Simulation summary

We ran r2SCAN+rVV10 on the reaction NH3(g) → NH2* + H* (dissociative adsorption; NH2 goes to the Ga atom and H to the N atom) at two bonded surface atoms (bare Ga and bare N) on clean GaN(10-10), with one Sc atom in the nearest like top site that isn't bonded to the site (1.32 nm² cell) and found that its formed N-Ga bond length in the final state (FS) is 1.95 Å and its formed H-N bond length in the final state (FS) is 1.02 Å.